First-principles data

Compound, Symmetry, Functional, Remark, Result
triclinic CuY₃Se₆, P-1, r2SCAN+SOC, -, "near-Fermi-level density of states (DOS, window half-width ≈ 0.2 eV) 0.183 states/eV per atom"
cubic SnCu₄Pd, F-43m, SCAN, doubtful: it includes the strain energy of another functional's geometry, formation energy -0.1 eV/atom